Computed values

According to DFT (r2SCAN), ScZn$_2$Sn$_2$ (Cmcm) has a reflectance (450 nm) of 67 %, a reflectance (550 nm) of 64 %, a reflectance (633 nm) of 63 % and a reflectance (650 nm) of 62 %.